MgZnSn2O6 (space group R3, no. 146), under biaxial strain of +2.4% in the (0001) plane by MACE-MPA-0 (machine-learned potential) -> E(ε) − E(0) 13.46 meV/atom, average in-plane normal stress (+ tensile, − compressive) 7.451 GPa
europium monoxide (space group R3m, no. 160) by HSE06 (remark: not the ground state) -> calculated electronic band gap 1.1 eV [measured: EuO (Fm-3m): band gap = 1.12 eV (between 4f and 5d states)]